First-principles data

(010) monoclinic ordered Al0.75Ga0.25P surface [Cm], 9.6 Å film
functional: PBE+D3(BJ)
ionization potential: 5.62 eV

diamond-cubic germanium, substitutional As impurity (AsGe), 12.5% As
functional: GGA-PBEsol
density of states N(E) averaged over approximately EF ± 0.4 eV: 0.316 states/eV per atom

(11-20) WZ indium(III) phosphide surface, 6.3 Å film
functional: MACE-MPA-0 (machine-learned potential)
surface energy γ: 0.52 J m⁻²
measured: InP (F-43m): surface energy = 0.86 J/m² ((110) face, fracture surface energy)

(11-20) rhombohedral LaAgO2 surface [R-3m], 5.7 Å film
functional: GGA-PBEsol
ionization potential: 3.86 eV